DFT results

According to RPBE//rev-vdW-DF2, the elementary step Al(C₂H₅)₃* → Al(C₂H₅)₂* + C₂H₅* over the Al/Rh termination of RhAl(110) after deposition of 15.8 Al atoms per nm² (supercell area of 1.01 nm²) (remark: the surface itself rearranges; the top lies below the separated reactants or products) has an activation barrier relative to the adsorbed reactant of -0.03 eV, a transition-state energy relative to the gas-phase reactant of -0.18 eV and a transition-state energy relative to that on the clean surface, both referenced to the gas phase of -0.38 eV.
According to optB88-vdW//rev-vdW-DF2, CH₃CH₂OH* → CH₃CHOH* + H* on EtCp-precovered Ir(111) (1.9 EtCp/nm²) (supercell area of 1.61 nm²) (remark: the same calculation in rev-vdW-DF2 missed its lab check on clean surfaces' barriers) has an activation barrier relative to the adsorbed reactant of 0.80 eV and a reverse activation barrier from the separately adsorbed products of 0.75 eV.
At the r2SCAN+rVV10//rev-vdW-DF2 level, the reaction HI* → H* + I* on Ru(0001) precovered with 1.3 cod per nm² (1.59 nm² cell, cod: 1,5-cyclooctadiene) (remark: the same calculation in rev-vdW-DF2 missed its lab check on clean surfaces' barriers; the saddle is mainly another motion than the bond's breaking) shows an activation barrier relative to the adsorbed reactant of 0.21 eV and a reverse activation barrier from the separately adsorbed products of 2.81 eV.
At the RPBE//rev-vdW-DF2 level, HBr(ads) → Br(ads) + H(ads) on Al/Sc-terminated Al₃Sc(111) with a preadsorbed Br coverage of 8.6 nm⁻² (supercell area of 1.16 nm²) (remark: the barrier may be too low, as DFT didn't follow the whole path) shows an activation barrier relative to the adsorbed reactant of 1.20 eV, a reverse activation barrier from the separately adsorbed products of 0.96 eV and a transition-state energy relative to the gas-phase reactant of 1.28 eV.
At the RPBE//rev-vdW-DF2 level, the reaction Ni(dmap)2* → Ni(dmap)* + dmap* on Al/Ni-terminated NiAl(110) precovered with 7.3 CH3 per nm² (1.64 nm² cell, dmap: 1-dimethylamino-2-propoxide) (remark: only an estimate, as no saddle converged; DFT didn't follow the whole path; the reactant is unbound in this method, so this means little) shows an activation barrier relative to the adsorbed reactant of 2.98 eV.
According to optB88-vdW//rev-vdW-DF2, the reaction CHCHCCHCHCHCO* → CHCHCCHCHCHC* + O* on Rh(100) (remark: the same calculation in rev-vdW-DF2 missed its lab check) has an activation barrier relative to the adsorbed reactant of 1.47 eV.
According to rev-vdW-DF2, the breakup of surface-bound CH₃OH into an adsorbed CH₂OH fragment and one hydrogen adatom on the scandium/silicon-terminated (010) face of ScSi (c the shortest axis, b the longest) (remark: this method missed its lab check) has an activation barrier relative to the adsorbed reactant of 1.14 eV and a transition-state energy relative to the gas-phase reactant of 0.19 eV.
According to optB88-vdW//rev-vdW-DF2, the surface reaction Al(CH₃)₃F_ads → Al(CH₃)₂F_ads + CH₃_ads over Mo(321) (remark: the same calculation in rev-vdW-DF2 missed its lab check; a bond is so stretched that an adsorbate may be little more than its pieces) has an activation barrier relative to the adsorbed reactant of 0.03 eV.
According to RPBE//rev-vdW-DF2, the reaction AlH(hfac)* → Al(hfac)* + H* on Al/Cu-terminated θ-CuAl2(101) (hfac: hexafluoroacetylacetonate) has an activation barrier relative to the adsorbed reactant of 0.58 eV.
According to optB88-vdW//rev-vdW-DF2, the dissociation of adsorbed CH₃C(CH₂)N into adsorbed CH₃C(CH)N and H on Ni/Si-terminated NiSi(010) (b < a < c setting) (remark: the same calculation in rev-vdW-DF2 missed its lab check) has an activation barrier relative to the adsorbed reactant of 1.23 eV.
At the r2SCAN+rVV10//rev-vdW-DF2 level, CHCO* → CH* + CO* on Al/Ru-terminated RuAl(110) (remark: the same calculation in rev-vdW-DF2 missed its lab check; the slab's lower magnetic state isn't used) shows an activation barrier relative to the adsorbed reactant of 0.47 eV.
According to r2SCAN+rVV10//rev-vdW-DF2, H–N bond cleavage in adsorbed NH on Pt(111), leaving H* and N* (remark: the same calculation in rev-vdW-DF2 missed its lab check) has an activation barrier relative to the adsorbed reactant of 1.35 eV.